DFT results

* low quartz (silicon dioxide), Liᵢ-Zr_Si pair, minimum-energy configuration at every charge state: HSE06 hybrid DFT (remark: the supercell may bias an open shell's anisotropy; not checked against measurements) minimum principal component of the elastic dipole tensor for q = 0 (positive = expansive) 2.1 eV, intermediate eigenvalue of the elastic dipole tensor in charge state 0 (positive for lattice expansion) 6.6 eV, largest eigenvalue of the defect force-dipole tensor at charge 0 (positive when the defect expands the lattice) 19.1 eV
* Ga-Zn-O in the amorphous phase (Ga:Zn at. ratio 1:2), Zn atom (bonded to 4 O; 3.02 Å from the defect) at interstitial H (charge -1; as H on metal; nearest metals Ga at 1.5 Å, Ga at 2.6 Å, Zn at 2.9 Å, Zn at 3.0 Å and Ga at 3.1 Å): r2SCAN meta-GGA (remark: not checked against measurements; a learned potential made the glass; usually not the lowest form at this charge; includes a lasting rearrangement of the glass; without the cell's charged background, about 0.2 eV higher per unit of positive charge; with the core hole its sign may differ) initial-state Zn 1s core-level binding energy shift relative to the Zn average in the defect-free film -0.48 eV, initial-state chemical shift of the Zn 1s XPS binding energy from the same atom's defect-free value -0.55 eV
* hydrolysis of the Zr–O bond in the ZrO₂ cluster model Zr(OH)₃-OZr(OH)₃ by H2O in aqueous solution, neat H₂O, hydrolytic route, 3 added explicit H₂O: r2SCAN-D4/SMD//B3LYP-D4 (remark: this method missed its lab check; the metal has fewer neighbors than in many solids, so may react far more easily than its film; the metal may hold too few waters; ωB97M-V's barriers on metals are below measured ones; forms with a further bridge, which can be much lower, were left out) Gibbs free energy barrier at 25 °C (largest rise from the reactants or any preceding minimum) 46.9 kJ mol⁻¹, log10(k_Eyring/s⁻¹) per bond at 25 °C in pure water 4.6
* V_O defect in amorphous In-W oxide, In/W = 14/1, 10-site average, local environment of the O site: 4 In: HSE06 hybrid DFT (remark: a learned potential made the glass; not checked against measurements) smallest single-jump barrier for the vacancy to move, charge +2 0.58 eV
* gas-phase reaction Ta(CH₃)₃Cl₂ + N₂H₄ → Ta(NH₂NH)(CH₃)₂Cl₂ + CH₄: transition-state theory with Eckart tunneling on ωB97M-V//ωB97X-D3(BJ) (remark: this method missed its lab check on rates) log10 per-collision reaction probability (HPL, 100 °C) -9.5, log10 per-collision reaction probability (HPL, 200 °C) -8.9, log10 per-collision reaction probability (HPL, 300 °C) -8.5, log10 per-collision reaction probability (HPL, 400 °C) -8.1
* sodium-doped tetragonal ZrO₂ (space group P42/nmc) with Na on 6.25% of its cation sites and compensating vacancies on 4.69% of its O sites, zero stress, one Zr₃₀Na₂O₆₁ special quasirandom structure (SQS): DFT-LDA (remark: not checked against measurements) mean optical dielectric constant 5.36
* substitutional Ta at a site 2.5 Å below the Mo(111) surface: rev-vdW-DF2 height h of Ta above the top atoms of the bare surface -2.46 Å, off-centre displacement of the tantalum atom 0.01 Å, shortest Ta–Mo distance 2.54 Å, Bader effective charge of Ta 0.61 e, largest host-lattice atomic displacement u_max 0.08 Å
* bond scission of adsorbed CH₃CHCH that gives CH₂CHCH* and H* on iridium (100): r2SCAN+rVV10//rev-vdW-DF2 (remark: not checked against measurements) ΔE_rxn (species adsorbed separately) -0.77 eV